In4PBi2Sb (P-4m2) by HSE06 hybrid DFT => single-crystal elastic constant C44 27.18 GPa, Poisson's ratio νH in the Hill approximation 0.290, longitudinal wave velocity of the polycrystalline aggregate 3.404 km s⁻¹, transverse wave speed cT in a polycrystalline solid 1.851 km s⁻¹, θD from the mean sound velocity 189.7 K
Cd2HgZnSe4 (R3m) by DFT (PBEsol) => single-crystal elastic constant C44 14.78 GPa, Poisson's ratio νH in the Hill approximation 0.358, longitudinal wave velocity of the polycrystalline aggregate 3.492 km s⁻¹, transverse wave speed cT in a polycrystalline solid 1.641 km s⁻¹, θD from the mean sound velocity 183.7 K
BaLa2Zn3 (P4/mmm) by PET-MAD-S 1.6 (machine-learned potential) => single-crystal elastic constant C44 20.03 GPa, Poisson's ratio νH in the Hill approximation 0.316, longitudinal wave velocity of the polycrystalline aggregate 3.103 km s⁻¹, transverse wave speed cT in a polycrystalline solid 1.610 km s⁻¹, θD from the mean sound velocity 175.8 K
tetragonal Mo1 Ta1 V6 (P4/mmm, no. 123) by PET-OMAD-S (machine-learned potential) => single-crystal elastic constant C44 10.75 GPa, Poisson's ratio νH in the Hill approximation 0.445, longitudinal wave velocity of the polycrystalline aggregate 4.795 km s⁻¹, transverse wave speed cT in a polycrystalline solid 1.511 km s⁻¹, θD from the mean sound velocity 213.5 K
rhombohedral Br1 Mg2 N1 (R-3m, no. 166) by PET-OMat-S+D3(BJ) (machine-learned potential) => single-crystal elastic constant C44 33.31 GPa, Poisson's ratio νH in the Hill approximation 0.223, longitudinal wave velocity of the polycrystalline aggregate 6.337 km s⁻¹, transverse wave speed cT in a polycrystalline solid 3.783 km s⁻¹, θD from the mean sound velocity 506.1 K
In2Al3P3Sb2 (R3m) by PET-OMAD-S (machine-learned potential) => single-crystal elastic constant C44 22.52 GPa, Poisson's ratio νH in the Hill approximation 0.310, Vickers hardness HV from an empirical formula 3.973 GPa, longitudinal wave velocity of the polycrystalline aggregate 4.767 km s⁻¹, transverse wave speed cT in a polycrystalline solid 2.501 km s⁻¹, θD from the mean sound velocity 282.8 K
rhombohedral Cd1 Mg1 Te4 Zn2 (R3m, no. 160) by PET-MAD-S 1.6 (machine-learned potential) => single-crystal elastic constant C44 14.82 GPa, Poisson's ratio νH in the Hill approximation 0.310, longitudinal wave velocity of the polycrystalline aggregate 3.544 km s⁻¹, transverse wave speed cT in a polycrystalline solid 1.858 km s⁻¹, θD from the mean sound velocity 196.2 K
hexagonal Al1 C4 Ru1 Zr6 (P-6m2, no. 187) by PET-MAD-S 1.6 (machine-learned potential) => single-crystal elastic constant C44 83.50 GPa, Poisson's ratio νH in the Hill approximation 0.237, longitudinal wave velocity of the polycrystalline aggregate 6.693 km s⁻¹, transverse wave speed cT in a polycrystalline solid 3.931 km s⁻¹, θD from the mean sound velocity 521.4 K
tetragonal Au2 In1 Zr3 (P4/mmm, no. 123) by PET-OMat-S (machine-learned potential) => single-crystal elastic constant C44 63.38 GPa, Poisson's ratio νH in the Hill approximation 0.342, longitudinal wave velocity of the polycrystalline aggregate 3.958 km s⁻¹, transverse wave speed cT in a polycrystalline solid 1.938 km s⁻¹, θD from the mean sound velocity 236.3 K
tetragonal Ca3 Cu1 Sn2 (P4/mmm, no. 123) by SevenNet-l3i5 (machine-learned potential) => single-crystal elastic constant C44 12.90 GPa, Poisson's ratio νH in the Hill approximation 0.361, longitudinal wave velocity of the polycrystalline aggregate 3.468 km s⁻¹, transverse wave speed cT in a polycrystalline solid 1.618 km s⁻¹, θD from the mean sound velocity 181.9 K
hexagonal Os1 P1 Ta1 (P-62m, no. 189) by PET-MAD-S 1.6 (machine-learned potential) => single-crystal elastic constant C44 69.47 GPa, Poisson's ratio νH in the Hill approximation 0.330, longitudinal wave velocity of the polycrystalline aggregate 5.001 km s⁻¹, transverse wave speed cT in a polycrystalline solid 2.519 km s⁻¹, θD from the mean sound velocity 345.9 K
Rb2AuBr (Fm-3m) by DFT (PBEsol) => single-crystal elastic constant C44 8.62 GPa, Poisson's ratio νH in the Hill approximation 0.247, longitudinal wave velocity of the polycrystalline aggregate 2.297 km s⁻¹, transverse wave speed cT in a polycrystalline solid 1.332 km s⁻¹, θD from the mean sound velocity 136.2 K